Computed values

Al₂Co₃ (P4/mmm) by MACE-MPA-0 (machine-learned potential) -> ΔEf -0.44 eV atom⁻¹
Mo₂Ta (Fd3̄m), cell parameters taken from TaV₂ by PBEsol+DMFT -> maximum PM-phase persistent d-shell moment 0.089 μB, largest instantaneous d-shell magnetic moment 1.726 μB, quasiparticle mass enhancement factor m*/mb 1.057
CaTa2O6 (P4/mmm) by r²SCAN0 -> computed lowest direct band-gap energy E_dir 5.338 eV
SSe₄TeZn₆ (C222) by DFT-r2SCAN -> directional harmonic mean hole mass ⟨1/mh*⟩⁻¹ 0.335 m_0
BaCa₃O₄ (Pm3̄m) by DFT-r2SCAN -> arithmetic mean of the Voigt and Reuss shear moduli 60.10 GPa, polycrystalline Young's modulus (Hill) 150.0 GPa, elastic stiffness coefficient c11 185.7 GPa, elastic stiffness coefficient c12 56.06 GPa, elastic stiffness coefficient c44 57.15 GPa
FeGe2F6 (P-1), -1% biaxial strain in the (001) plane by vdW-DF-C09 -> largest atomic spin magnetic moment 3.646 μB
BaCdLaSrTe₄ (Imma), Imma ordering, 100% unlike pairs by WC (remark: doubtful: it includes the strain energy of another functional's geometry) -> ΔEf -1.31 eV atom⁻¹
BaF₅Pd (Immm), ε_biax = +1% in the (001) plane by MACE-MPA-0 (machine-learned potential) -> strain energy per atom 1.583 meV atom⁻¹, average in-plane normal stress (+ tensile, − compressive) 1.245 GPa
AgAsI₆Li₂ (R3̄), under an applied pressure of 2 GPa by SevenNet-l3i5 (machine-learned potential) -> atomic volume 29.9 Å³/atom
FeCoAl (P63/mmc) by WC -> DOS near EF (about ±0.2 eV) 0.901 states/eV per atom, spin polarization around the Fermi energy -37.74 %, largest atomic spin magnetic moment 2.155 μB
GaSe₂Te₂TlZn (C2) by DFT-PBEsol -> frequency of the lowest Γ-point optical mode (negative values denote imaginary frequencies) 44.73 cm-1
Co4Ru5 (I4/mmm) by DFT-PBEsol -> atomic volume 12.0 Å³/atom